First-principles data

At the r2SCAN level, the (11-23) surface of TiNbMoN3 [R3] shows a surface energy σ of 3.02 J/m2.

At the PBEsol level, the (331) facet of cubic Ca6Mg23 [#225] shows a surface energy σ of 0.76 J/m2.

According to r2SCAN, the (112) facet of tetragonal SmAu2Si2 [#139] has a surface energy σ of 1.10 J/m2.

According to r2SCAN, the (0001) facet of 2H-MoSe2 has a surface energy σ of 0.04 J/m2.

According to r2SCAN, the (13-3) facet of monoclinic Ca2PaN3 [#15] has a surface energy σ of 0.90 J/m2.

According to r2SCAN+rVV10, the (100) surface of SnTe [Pm-3m] (remark: perhaps lowered by a distortion) has a surface energy σ of 0.14 J/m2.

According to r2SCAN, the (100) facet of monoclinic Zn5Ga16Ge3As24 [#3] has a surface energy σ of 0.71 J/m2.

At the r2SCAN level, the (101) facet of orthorhombic Lu2Sc4WN8 [#44] shows a surface energy σ of 1.20 J/m2.

According to r2SCAN, the (201) facet of monoclinic Ni5Si4 [#11] (non-spin-polarized) has a surface energy σ of 2.01 J/m2.

According to r2SCAN, the (100) facet of tetragonal Be20PoS19 [#82] has a surface energy σ of 1.05 J/m2.

At the r2SCAN level, the (100) surface of La2PdGe [P21/m] shows a surface energy σ of 0.67 J/m2.

At the r2SCAN level, the (331) facet of cubic ordered W0.75Mo0.25 [#225] shows a surface energy σ of 3.63 J/m2.

According to r2SCAN+rVV10, the (100) facet of monoclinic La3AgSb2Te2 [#9] (remark: may be polar) has a surface energy σ of 0.93 J/m2.

At the r2SCAN level, the (113) facet of tetragonal Ti3Al7 [#115] shows a surface energy σ of 1.74 J/m2.

According to r2SCAN, the (10-10) facet of hexagonal ScTaN2 [#194] has a surface energy σ of 2.42 J/m2.

According to r2SCAN+rVV10, the (3-10) facet of triclinic Hf2Zr4SiBr12 [#2] has a surface energy σ of 0.27 J/m2.